| formula | theory | remark | bond dissociation energy at 0 K [eV] |
|---|---|---|---|
| the gas-phase dissociation WCl2Br2 → WCl2Br + Br | r2SCAN-D4//ωB97X-D3(BJ) | not checked against measurements | 3.45 |
| gas-phase dissociation AuMe(C2H4) → Au(C2H4) + CH3 | CCSD(T)//ωB97X-D3(BJ) | not checked against measurements | 3.30 |
| the gas-phase dissociation GaCpMe → GaMe + Cp | ωB97M-V//ωB97X-D3(BJ) | not checked against measurements | 1.17 |
| gas-phase dissociation SnMeF → SnF + CH3 | r2SCAN-D4//ωB97X-D3(BJ) | not checked against measurements | 2.23 |